Simulation summary

r²SCAN+rVV10 predicts that PtRhTe2 (space group R3m) has a density of states at the Fermi energy including spin-orbit interaction of 0.54 per eV per atom.
r2SCAN gives NiPdCuSn (space group F-43m) a density of states at the Fermi energy including spin-orbit interaction of 0.45 per eV per atom.
r2SCAN gives ScPt5 (space group Cmmm) a density of states at the Fermi energy including spin-orbit interaction of 0.94 per eV per atom and an E_coh (SOC) of 5.68 eV atom⁻¹.
r2SCAN gives RbRa2IrO6 (space group P21/c) a density of states at the Fermi energy including spin-orbit interaction of 0.32 per eV per atom.
r²SCAN+rVV10 gives LaAg2Sb2 (space group Cmcm) a density of states at the Fermi energy including spin-orbit interaction of 0.31 per eV per atom.
r2SCAN gives Mg2Ir5InSi2 (space group P4/mbm) a density of states at the Fermi energy including spin-orbit interaction of 0.30 per eV per atom.
r2SCAN predicts that Ca4Au2Ge (space group R-3m) has a density of states at the Fermi energy including spin-orbit interaction of 0.33 per eV per atom.
r2SCAN predicts that Ta4Ir5 (space group I4/mmm) has a density of states at the Fermi energy including spin-orbit interaction of 0.61 per eV per atom and an E_coh (SOC) of 7.54 eV atom⁻¹.
r²SCAN+rVV10 gives In3SnS6 (space group P2_1/m) a density of states at the Fermi energy including spin-orbit interaction of 0.09 per eV per atom.
r²SCAN+rVV10 predicts that Sr2Ag3InBi4 (space group P-4m2) has a density of states at the Fermi energy including spin-orbit interaction of 0.27 per eV per atom.
r²SCAN+rVV10 predicts that AgAuTe2S2 (space group P2/c) has a density of states at the Fermi energy including spin-orbit interaction of 0.03 per eV per atom.
r2SCAN gives Fe3Ir (space group I4/mmm) a density of states at the Fermi energy including spin-orbit interaction of 0.70 per eV per atom and an E_coh (SOC) of 5.07 eV atom⁻¹.